First-principles data

Crystal	Case	Method	Remark	Peak cross-section of the O K-edge absorption (1st of 3 peaks) [Mb]	Peak cross-section of the O K-edge absorption (2nd of 3 peaks) [Mb]	Peak cross-section of the O K-edge absorption (3rd of 3 peaks) [Mb]
amorphous InGaZnO4 (cooled at 270 K/ps)	O atom (neighbours Zn at 1.85 Å (which has 3 O), In at 2.03 Å (4 O), In at 2.22 Å (6 O); 3.19 Å from the defect) at an O vacancy (charge +2; the missing O was bonded to 2 In and 1 Zn; nearest metals Zn at 2.0 Å, In at 2.0 Å, In at 2.6 Å, Ga at 3.1 Å and Ga at 3.2 Å), 1 eV broadening, energy scale calibrated to ZnO's measured peak	LAK with a full core hole on r2SCAN geometries	not checked against measurements; a learned potential made the glass	1.06	0.70	0.52